{"compound": "Al2O3 on (001) silicon", "system": "O atom (bonded to 3 Al at 1.79 to 1.98 Å; 2.0 Å from the defect's centre; 2.5 Å into the amorphous Al2O3 from the interface) at an O vacancy (charge +2; 3.8 Å into the amorphous Al2O3 from the interface) in a stack", "method": "HSE06", "remark": "one small model of the interface; includes a wider rearrangement of the stack; an unsure alignment", "intrinsic-atomic-orbital (IAO) charge of O (ground state) [e]": -0.89}
{"compound": "NbAl3", "space_group": "I4/mmm", "system": "B migration by the interstitial mechanism", "method": "r2SCAN+rVV10 on rescaled r2SCAN geometries", "remark": "not checked against measurements", "migration barrier for diffusion within the (001) plane (without zero-point energy) [eV]": 2.33, "migration barrier for diffusion within the (001) plane (with zero-point energy from r2SCAN) [eV]": 2.27}